Q: What does rSCAN give for La2PSe in P4/mmm (remark: doubtful: it includes the strain energy of another functional's geometry)?
A: The energy of mixing from LaSe and LaP in the Fm-3m structure is -50.72 meV/atom.